First-principles data

We ran r2SCAN ΔSCF on r2SCAN+rVV10 geometries on a C atom (in C3H6O; bonded to O and 2 C, and to C of the surface) of reacted acetone (turned into C4H9O (with CH3 from the slab, on Si)) on CH3-functionalized a-SiO2 with 4.1 Si-CH3 sites per nm² (areal coverage of 0.69 per square nanometer) (remark: not checked against measurements; one small patch, and a learned potential made the glass; other products may be lower) and found that its core-level C 1s binding-energy shift (relative to C bonded to O and 2 C in gaseous acetone) is -1.78 eV, its initial-state part of the C 1s shift (relative to C bonded to O and 2 C in gaseous acetone) is -0.44 eV and its final-state (screening) part of the C 1s shift (relative to C bonded to O and 2 C in gaseous acetone) is -1.34 eV.